Simulation summary

LAK gives TiCrSiC<sub>3</sub> (P3m1, No. 156) a volume of 11.9 Å³ per atom.